DFT (r2SCAN) run on orthorhombic As1 Sc1 Zr2 (space group #63) finished: unit-cell edge length a = 3.607 Å, unit cell dimension b = 10.64 Å, unit-cell parameter c = 8.766 Å
hybrid DFT (HSE06) run on Y3RhPd2In2Sn (space group Amm2), (010) surface, 6.6 Å film (remark: doubtful: it includes the strain energy of another functional's geometry) finished: surface energy per unit area = 1.4 J/m^2
DFT (PBEsol) run on hexagonal Ag1 Sc6 Te2 (10-10) (space group #189), 20.2 Å film finished: surface energy per unit area = 1.1 J/m^2
HSE06+D3 run on HfZrS3Se (space group C2/m) finished: calculated bandgap = 1.5 eV
DFT (r2SCAN) run on rhombohedral Au1 Fe1 O6 Sr2 (11-20) (space group #148), 11.2 Å film (remark: not the ground state) finished: mean NN distance = 2.008 Å, distance between the top and bottom atomic planes of the slab = 10.69 Å, minimum atomic pair distance r_min = 1.676 Å
DFT (PBEsol) run on rhombohedral Cl6 Na1 Tl2 Y1 (11-20) (space group #148), 11.3 Å film finished: electron affinity χ = 3.2 eV
rev-vdW-DF2 run on tetragonal Ge2 Nb2 W1 (space group #127) (remark: doubtful: it includes the strain energy of another functional's geometry) finished: ΔE_f = -0.1 eV per atom
vdW-DF-cx run on orthorhombic Hf2 Mo1 Si2 Ta1 (110) (space group #26), 9.7 Å film finished: work function Φ = 2.8 eV
DFT (PBEsol) run on tetragonal Pb1 Pd4 Sc4 Sn1 (space group #83) finished: longitudinal wave speed c_L in a polycrystal = 4.402 km s⁻¹, isotropic aggregate V_S = 2.130 km s⁻¹, Debye temperature (elastic) = 268.4 K
SevenNet-l3i5 (machine-learned potential) run on orthorhombic ordered Sr0.5Ca0.5RuO3 (space group #38), P_{O} center (site 2 of 4), 1 in 18 finished: ΔE_sub = 4.3 eV
SG4 run on Cu8In3Sn (space group Cm), neutral In vacancy (next to 12 Cu and 4 In), 36-atom cell finished: average DOS within approximately ±0.4 eV of the Fermi level = 0.301 states/eV per atom
DFT (LDA) run on tetragonal Hf1 Rh6 Sb1 (space group #123), V_{Sb}⁰ center, 32-atom cell, from the pure elements (remark: doubtful: it includes the strain energy of another functional's geometry) finished: formation energy = 4.3 eV
DD-PBE0 run on 2H-MoS2 (space group #194), Cu_{Mo} center, 25% Cu finished: calculated energy gap between occupied and unoccupied states = 0.000 eV
DFT (PBEsol) run on trigonal In6 Ni3 Pd1 (space group #156) finished: V/N = 18 Å3/atom
SOGGA run on orthorhombic Cs1 Hg2 In1 Se4 (space group #23) (remark: doubtful: it includes the strain energy of another functional's geometry) finished: ΔE_f = -0.5 eV per atom
PET-OMAD-S (machine-learned potential) run on SrPt2SnAs (space group P21/m), (010) surface, 8.9 Å film finished: surface energy per unit area = 0.7 J/m^2
DFT (PBEsol) run on orthorhombic Ti3Sn (010), 15.6 Å film finished: work function Φ = 4.1 eV
DFT (r2SCAN) run on tetragonal Ag3 Cu2 (110) (space group #123), 8.0 Å film finished: surface energy per unit area = 1.2 J/m^2
PET-OMat-S (machine-learned potential) run on MgHfAs2 (space group R-3m), (10-10) surface, 4.4 Å film finished: surface energy per unit area = 0.8 J/m^2
DFT (PBEsol) run on tetragonal Ag1 Au2 (space group #139) finished: ΔE_f = 0.0 eV per atom
PET-OMat-S+D3(BJ) (machine-learned potential) run on orthorhombic Ag1 Bi3 Br2 O4 (space group #38), Sn_{Bi} center (site 2 of 3), 1 in 9 finished: ΔE_sub = 0.4 eV
rVV10 run on monoclinic ordered PtS0.25SeTe0.75 (space group #6), Pt_{Se}⁰ center (site 1 of 4), 24-atom cell, from the pure elements finished: formation energy = 1.0 eV
DFT (r2SCAN) run on Ni2CuIn (space group I-4m2), (100) surface, 9.3 Å film finished: average DOS within approximately ±0.2 eV of the Fermi level = 0.714 states/eV per atom
DFT (r2SCAN) run on rhombohedral F2 Ni1 Pt1 (space group #166) (remark: doubtful) finished: total magnetic moment per atom = 0.6 μ_B/atom